Crystal, Symmetry, Case, Method, Remark, Result
SrPbTe2, P-31m, -, N12, -, E_f -0.88 eV/atom
Sc2NbSi2, P4/mbm, "Hf dopant on a Nb site, substituted fraction x = 1/6", HSE, doubtful: it includes the strain energy of another functional's geometry, substitution energy E_sub -0.04 eV
Ru2PtAl3, Cmmm, "Cd substituting for Al (14-fold site), 1 in 12", r²SCAN, -, D(E) averaged from about 0.4 eV below to about 0.4 eV above EF 0.411 states/eV per atom
(101)-oriented MgSc4Ag5 surface, P4/mmm, d_slab = 9.8 Å, HSEsol, -, workfunction 3.62 eV
(11-20)-oriented Pt2PdGe4 surface, R-3m, d_slab = 7.9 Å, GGA-PBEsol, -, theoretical bandgap 0.00 eV
(001)-oriented RhIn4 surface, P4/mmm, d_slab = 17.9 Å, r2SCAN+rVV10, -, D(E) averaged from about 0.2 eV below to about 0.2 eV above EF 0.459 states/eV per atom
Mn3Co5Ni2, P4/mmm, -, BEEF-vdW, not the ground state, D(E) averaged from about 0.2 eV below to about 0.2 eV above EF 1.322 states/eV per atom; DOS spin polarization near EF -5.69 %; largest atomic spin magnetic moment 1.796 Bohr magnetons
(10-10)-oriented PdAuIn2 surface, P-3m1, d_slab = 7.3 Å, GGA-PBEsol, -, workfunction 3.95 eV